First-principles data

DD-PBE0 on HSE06 geometries gives the In-Mg pair (In_Ga–Mg_Ga) in gallium nitride (charge 0, spin 1/2, about C1 symmetry, nucleus: Ga with 4 N at 1.91 to 1.96 Å, 1.91 Å from the atom with the most spin, the highest in isotropic coupling's size of 3 such) (remark: may not be the lowest state of this charge; the cell is far too small for this state; sensitive to the k-mesh) a quadrupole coupling eQVzz/h of ⁶⁹Ga of -11.5 MHz and a net spin on the atom (in its Voronoi cell) of -0.002 electrons.

HSE06 hybrid DFT gives Au substituting for Ga (Au_Ga) in beta-gallium(III) oxide (charge -1, spin 1/2, on the Ga site with 6 O at a mean 2.00 Å, about C1 symmetry, nucleus: Ga with 6 O at 1.94 to 2.10 Å, 3.16 Å from the atom with the most spin) a quadrupole coupling eQVzz/h of ⁶⁹Ga of 14.0 MHz, a field-gradient asymmetry η of 0.31, a net spin on the atom (in its Voronoi cell) of -0.001 electrons, a net s spin on the atom (in its PAW sphere) of -0.001 electrons and a net p spin on the atom (in its PAW sphere) of -0.001 electrons.